Calculated properties

* monoclinic digallium trisulfide: r²SCAN mean electronic relative permittivity 5.460, long-wavelength refractive index (mean over directions) 2.337 [measured: Ga2S3 (γ, F-43m): electronic permittivity 5.8 (298 K, infrared reflectivity)]
* CuLi5O4 [C2/m, No. 12], -1.5% equibiaxial strain in (100), other strain components zero: PBEsol (remark: without LO-TO splitting) highest zone-center phonon 663 cm-1
* Br6Ga2Pb [R3, No. 146], -4.5% equibiaxial strain in (0001), other strain components zero: HSE06+D3 lowest optical phonon at the zone centre (negative if imaginary) 19.48 cm⁻¹
* CsNaO2Zn [C2/c, No. 15]: PBEsol bulk modulus 56 GPa
* AlB3P2As2 [P3m1], -2% biaxial strain in the (0001) plane: r²SCAN volume 14.1 Å³/atom
* CoMnNiPt [Pmmm, No. 47], biaxially strained by -1.5% in the (001) plane: HSE06 (remark: without LO-TO splitting) highest zone-center phonon 260 cm-1
* Ge2S3 [R-3]: r2SCAN+rVV10 theoretical band gap 0.43 eV
* CrIrTa2 [P4/mmm, No. 123], under 8 GPa: HSEsol (remark: without LO-TO splitting) highest zone-center phonon 312 cm-1
* ordered Hf0.25Zr0.75Ag2 [Immm, No. 71]: PET-OMAD-S (machine-learned potential) (remark: without LO-TO splitting) highest zone-center phonon 194 cm-1
* AsCuKNa [Ama2, No. 40]: HSE06 formation energy -0.41 eV/atom
* AlN3ScY [P3m1, No. 156], uniaxial strain ∥ [0001]: +1%: HSE06 theoretical band gap 1.28 eV
* Zn2SnSiAs4 [I-42m], -0.8% biaxial strain in the (001) plane: AK13 theoretical smallest direct gap 0.821 eV
* FRbSnTe2 [P2_1/m, No. 11]: WC theoretical band gap 0.00 eV
* cubic BaFeO3: r²SCAN density of states within about 0.2 eV of the Fermi level 0.120 states/eV per atom, spin polarisation near the Fermi level 80.95 %, largest spin moment on one atom 3.404 μB
* TiP-type zirconium monoarsenide, initial space group P63/mmc: LDA density of states within about 0.2 eV of the Fermi level 0.300 states/eV per atom
* cubic cadmium(II) sulfide [F-43m, No. 216], biaxially strained by +1% in the (110) plane: PET-OMat-S (machine-learned potential) mean lattice thermal conductivity at 300 K 17.17 W/(m K), mean lattice thermal conductivity at 300 K with a single isotope of each element 17.99 W/(m K) [measured: unstrained CdS (hexagonal, P63mc): thermal conductivity 15.9 W/(m K) (single crystal, 298 K)]